Compound, Symmetry, Case, Method, Remark, top zone-centre optical mode [cm⁻¹]
Zr4FePdP2 (zirconium iron palladium phosphide), Pm, -, PET-OMat-S (machine-learned potential), without LO-TO splitting, 334
Al5P2As3, I-4m2, -, GFN1-xTB (tight binding), without LO-TO splitting, 410
tritungsten carbide (W3C), Pnma, -, PET-OMat-S (machine-learned potential), without LO-TO splitting, 607
La2Pd4Ga3Si (lanthanum palladium gallium silicide), P-4m2, -, SevenNet-0 (machine-learned potential), without LO-TO splitting, 236
MnPt7Si2 (manganese platinum silicide), I4/mmm, -, PET-OMat-S (machine-learned potential), without LO-TO splitting, 396
KCdCO3Cl, P-6m2, -, SevenNet-l3i5+D3(BJ) (machine-learned potential), without LO-TO splitting, 1381
ScAu4As2 (scandium gold arsenide), P42/mnm, -, MACE-MPA-0 (machine-learned potential), without LO-TO splitting, 174
Pd4AuCuSn2, Pmmm, -1.5% biaxial strain in the (001) plane, GGA-PBEsol, without LO-TO splitting, 212
MoPdS4 (molybdenum palladium sulfide), P21/c, -, HSE, without LO-TO splitting, 418
Sn3Ge5 (tin germanide), P-43m, -, LDA, without LO-TO splitting, 250
hexagonal La2O2S, P-3m1, +1.5% biaxial strain in the (0001) plane, GGA-PBEsol, without LO-TO splitting, 412
Sr-Ir compound Sr3Ir, P6322, -, HSE, without LO-TO splitting, 150
La2CuP2O, C2/m, -, MACE-MPA-0 (machine-learned potential), without LO-TO splitting, 401
Cs2MgSi (cesium magnesium silicide), Cmcm, -, SOGGA, without LO-TO splitting, 375
RuCo4Ni5, P3m1, -, PET-OMat-S (machine-learned potential), without LO-TO splitting, 288
V-Ru-Ga compound VRuGa, P63/mmc, -, HSE, without LO-TO splitting, 277